Within r2SCAN meta-GGA, ScTiS (space group P4/nmm) is found to have an average Bader charge of Sc of 1.56 e, an average Bader charge of Ti of -0.07 e and an average Bader charge of S of -1.49 e.